Calculated properties

| formula | system | theory | remark | adsorbate binding energy (negative = attractive) [eV] |
|---|---|---|---|---|
| O3 adsorbed on Ir(111) precovered with 7.8 Cl per nm² | 1.03 nm² cell | optB88-vdW//rev-vdW-DF2 | the same calculation in rev-vdW-DF2 missed its lab check on clean surfaces; an adsorbed state may be short-lived; only a state on top of the layer, and a chemisorbed one may have been missed; it may split as it lands; the search may have missed a lower arrangement of the layer | -0.31 |